- 6.25 cat% Y-doped t-HfO2 (P42/nmc) with charge-compensating vacancies on 1.56% of the oxygen sites and dopants filling, one after another, neighboring cation layers normal to the polar-phase b axis, Hf30Y2O63 supercell, cell shape and volume relaxed to zero stress: r2SCAN+rVV10 (remark: the tetragonal cell is distorted, and is tetragonal only on average) Y effective coordination number 7.8, average length of bonds to Y 2.303 angstrom, Hf effective coordination number 6.6, average length of bonds to Hf 2.133 angstrom, O effective coordination number 3.4, average length of bonds to O 2.142 angstrom
- yttrium and fluorine co-doped monoclinic Hf0.5Zr0.5O2 (P21/c) with cation-site and anion-site dopant fractions of 6.25% and 3.12% respectively, cell and ions relaxed to zero stress, single Hf15Zr15Y2O62F2 SQS cell: r2SCAN+rVV10 Y effective coordination number 6.8, average length of bonds to Y 2.247 angstrom, Hf effective coordination number 6.7, average length of bonds to Hf 2.129 angstrom, Zr effective coordination number 6.7, average length of bonds to Zr 2.141 angstrom